{"compound": "Ag3SbO4", "space_group": "P-43n", "method": "DFT-PBEsol", "E_f [eV atom⁻¹]": -0.51}
{"compound": "Zn2ScHf", "space_group": "Fm-3m", "method": "DFT-HSE06", "E_f [eV atom⁻¹]": -0.26}
{"compound": "CaGaAlSe4", "space_group": "Cmcm", "method": "DFT-r2SCAN", "E_f [eV atom⁻¹]": -1.23}
{"compound": "PbCsBr3", "space_group": "Cmcm", "method": "r²SCAN+SOC", "E_f [eV atom⁻¹]": -1.55}
{"compound": "GaHg2CsSe4", "space_group": "I222", "method": "DFT-r2SCAN", "E_f [eV atom⁻¹]": -0.71}
{"compound": "IrRbS2", "space_group": "R3m", "method": "PET-OMat-S (machine-learned potential)", "E_f [eV atom⁻¹]": -0.66}
{"compound": "Ag3InGa2O6", "space_group": "C2/m", "method": "DFT-r2SCAN", "E_f [eV atom⁻¹]": -1.38}
{"compound": "Sc2MgN", "space_group": "P6_3/mmc", "method": "DFT (LDA)", "remark": "doubtful: it includes the strain energy of another functional's geometry", "E_f [eV atom⁻¹]": -1.16}
{"compound": "TiHfSe3Te", "space_group": "P3m1", "method": "rVV10", "E_f [eV atom⁻¹]": -1.02}
{"compound": "SnBi3", "space_group": "Pmm2", "method": "DFT (LDA)", "E_f [eV atom⁻¹]": 0.06}
{"compound": "Au5AgPtCd", "space_group": "Immm", "method": "PBEsol+SOC", "remark": "doubtful: it includes the strain energy of another functional's geometry", "E_f [eV atom⁻¹]": -0.04}
{"compound": "Ni2CoFe", "space_group": "P4/mmm", "method": "MACE-MPA-0 (machine-learned potential)", "E_f [eV atom⁻¹]": -0.05}
{"compound": "NiCuRh4La2B2", "space_group": "I4/mmm", "method": "rev-vdW-DF2", "remark": "doubtful: it includes the strain energy of another functional's geometry", "E_f [eV atom⁻¹]": -0.53}
{"compound": "GeSc2STe3", "space_group": "R3m", "method": "DFT-r2SCAN", "remark": "doubtful: it includes the strain energy of another functional's geometry", "E_f [eV atom⁻¹]": -1.16}
{"compound": "Pb7SSe5Te", "space_group": "R3m", "method": "MS0", "remark": "doubtful: it includes the strain energy of another functional's geometry", "E_f [eV atom⁻¹]": -0.48}
{"compound": "LaAg3Al2", "space_group": "Cmmm", "method": "DFT-r2SCAN", "E_f [eV atom⁻¹]": -0.36}
{"compound": "Cu4NiCa", "space_group": "P-6m2", "method": "DFT (LDA)", "remark": "doubtful: it includes the strain energy of another functional's geometry", "E_f [eV atom⁻¹]": -0.10}
{"compound": "Mo2O2BrCl7", "space_group": "P1", "method": "rVV10", "E_f [eV atom⁻¹]": -1.28}
{"compound": "B3PAsSb", "space_group": "Imm2", "method": "DFT-r2SCAN", "E_f [eV atom⁻¹]": 0.01}
{"compound": "GaCaPO", "space_group": "P3m1", "method": "DFT-r2SCAN", "E_f [eV atom⁻¹]": -1.82}
{"compound": "Zr2GeN", "space_group": "P6_3/mmc", "method": "r²SCAN+SOC", "E_f [eV atom⁻¹]": -1.28}
{"compound": "Rh3Ru3MoTa", "space_group": "P-6m2", "method": "DFT-PBEsol", "E_f [eV atom⁻¹]": -0.28}
{"compound": "Ga2Ag2Ba", "space_group": "I4/mmm", "method": "r²SCAN+SOC", "E_f [eV atom⁻¹]": -0.32}
{"compound": "Ca3NAs", "space_group": "P6_3/mmc", "method": "DFT (LDA)", "E_f [eV atom⁻¹]": -1.19}